Simulation summary

According to DFT-PBE, P on the S site (site 1 of 4) in trigonal Zn3Cd3S4Se2 (No. 156) (sublattice concentration 1/12) has a lattice constant a of 4.072 Å, a lattice constant c of 20.23 Å, a mean distance from the doped site to its 4 nearest neighbours of 2.455 Å and a change in volume per atom of 0.033 %.
At the DFT-PBE level, Al5In3Ga4As12 (P1) shows a formation energy of -0.36 eV per atom.